Computed values

MgZn$_4$SeTe$_4$ in No. 44; PET-OMat-S (machine-learned potential); compression modulus 42 GPa
strontium titanate (SrTiO$_3$) in No. 148; PBEsol; static dielectric constant ε$_0$ 17 [experiment: SrTiO3 (Pm-3m): static permittivity 310 (300 K, at 10-1000 GHz)]
Mg2HgI6 in C2/m; r2SCAN+rVV10; calculated band gap 1.7 eV
Cs4Li4PoTe3 in I4mm; PBEsol; compression modulus 17 GPa